Simulation summary

the vapor-phase conversion of Nb(CH3)3Cl2 to Nb(N(CH3)2)(CH3)2Cl2 by ligand exchange with SiH3N(CH3)2 (byproduct SiH3CH3) was studied in ωB97M-V//ωB97X-D3(BJ), where its κ_Eck at 100 °C for the highest-lying TS equals 1, its κ_Eck at 200 °C for the highest-lying TS equals 1, its κ_Eck at 300 °C for the highest-lying TS equals 1 and its κ_Eck at 400 °C for the highest-lying TS equals 1.
Within ωB97M-V//ωB97X-D3(BJ), the vapor-phase conversion of RuF5 and CH3 into RuF4 and CH3F by an abstraction mechanism is found to have a κ_Eck at 100 °C for the highest-lying TS of 1, a κ_Eck at 200 °C for the highest-lying TS of 1, a κ_Eck at 300 °C for the highest-lying TS of 1 and a κ_Eck at 400 °C for the highest-lying TS of 1.